Relaxed structures from a DFT study of Rh(CH2CHCH2)3 adsorbed on Rh(111) precovered with 5.1 H per nm²

They can include metastable forms and reference structures, such as a clean host or a free molecule. Learned potentials proposed many of the starting structures, and made any amorphous part.

A slab (C9H23Rh101), relaxed in rev-vdW-DF2 with the first 50 atoms held:
133
Lattice="13.4753 0 0 -6.7377 11.67 0 0 0 27.5" pbc="T T F"
Rh 0 1.556 6
Rh 2.695 1.556 6
Rh 5.39 1.556 6
Rh 8.085 1.556 6
Rh 10.78 1.556 6
Rh -1.347 3.89 6
Rh 1.348 3.89 6
Rh 4.043 3.89 6
Rh 6.738 3.89 6
Rh 9.433 3.89 6
Rh -2.695 6.224 6
Rh 0 6.224 6
Rh 2.695 6.224 6
Rh 5.39 6.224 6
Rh 8.085 6.224 6
Rh -4.043 8.558 6
Rh -1.347 8.558 6
Rh 1.348 8.558 6
Rh 4.043 8.558 6
Rh 6.738 8.558 6
Rh -5.39 10.892 6
Rh -2.695 10.892 6
Rh 0 10.892 6
Rh 2.695 10.892 6
Rh 5.39 10.892 6
Rh 1.348 0.778 8.2
Rh 4.043 0.778 8.2
Rh 6.738 0.778 8.2
Rh 9.433 0.778 8.2
Rh 12.128 0.778 8.2
Rh 0 3.112 8.2
Rh 2.695 3.112 8.2
Rh 5.39 3.112 8.2
Rh 8.085 3.112 8.2
Rh 10.78 3.112 8.2
Rh -1.347 5.446 8.2
Rh 1.348 5.446 8.2
Rh 4.043 5.446 8.2
Rh 6.738 5.446 8.2
Rh 9.433 5.446 8.2
Rh -2.695 7.78 8.2
Rh 0 7.78 8.2
Rh 2.695 7.78 8.2
Rh 5.39 7.78 8.2
Rh 8.085 7.78 8.2
Rh -4.043 10.114 8.2
Rh -1.347 10.114 8.2
Rh 1.348 10.114 8.2
Rh 4.043 10.114 8.2
Rh 6.738 10.114 8.2
Rh 2.695 9.335 10.349
Rh 0 0.005 10.375
Rh 8.084 0 10.361
Rh -1.337 2.33 10.373
Rh 1.337 2.341 10.368
Rh 4.03 2.332 10.36
Rh 6.742 2.333 10.363
Rh 9.436 2.337 10.369
Rh -2.694 4.665 10.37
Rh 0.004 4.664 10.377
Rh 2.683 4.664 10.376
Rh 5.386 4.667 10.357
Rh 8.085 4.667 10.367
Rh -1.347 6.997 10.376
Rh 1.345 6.997 10.363
Rh 4.039 6.994 10.366
Rh 6.735 7.008 10.376
Rh 9.435 6.995 10.36
Rh -2.691 9.332 10.357
Rh 0 9.334 10.369
Rh 5.391 9.336 10.358
Rh 8.081 9.338 10.358
Rh -4.05 11.668 10.366
Rh -1.348 11.669 10.357
Rh 4.049 11.668 10.375
Rh 2.723 1.546 12.518
Rh 5.38 1.558 12.524
Rh 10.789 1.568 12.542
Rh -1.365 3.872 12.536
Rh 4.052 3.864 12.536
Rh -4.044 8.555 12.512
Rh 1.379 8.57 12.546
Rh 4.019 8.574 12.535
Rh -2.718 10.903 12.543
Rh 2.689 10.862 12.539
Rh 8.054 1.538 12.58
Rh 0.006 1.572 12.62
Rh 1.353 3.896 12.641
Rh 6.709 3.89 12.551
Rh 9.436 3.882 12.59
Rh 0.026 6.215 12.576
Rh 2.67 6.228 12.556
Rh 5.411 6.204 12.576
Rh 8.067 6.242 12.554
Rh -2.713 6.251 12.585
Rh -1.372 8.562 12.586
Rh 6.757 8.573 12.574
Rh -5.391 10.856 12.557
Rh 0.005 10.915 12.554
Rh 5.391 10.876 12.565
H 9.438 0.741 13.534
H 4.047 5.425 13.535
H -1.346 5.456 13.534
H 0.022 7.782 13.538
H 5.402 7.752 13.519
H -1.367 10.136 13.548
H 8.063 3.103 13.55
H 9.42 5.464 13.561
H 13.058 0.349 14.064
H 2.176 1.469 14.578
C 1.207 2.015 14.568
C 1.291 3.456 14.724
H -4.26 9.227 14.707
C 0.013 1.26 14.79
H 3.95 9.733 14.857
H 2.238 3.833 15.128
H 0.404 3.945 15.145
Rh 6.828 10.709 15.212
H -0.825 1.795 15.254
H 7.327 7.833 15.468
C -4.829 9.532 15.6
C 4.7 9.819 15.649
H -3.858 11.449 15.639
H 11.136 0.267 15.835
C 7.553 8.75 16.018
C -4.62 10.828 16.117
H 4.971 8.891 16.151
C 4.93 11.068 16.236
H 7.223 8.772 17.059
H -4.824 11.054 17.165
C 5.998 11.241 17.159
H 12.962 0.576 17.523
H 6.257 10.433 17.846
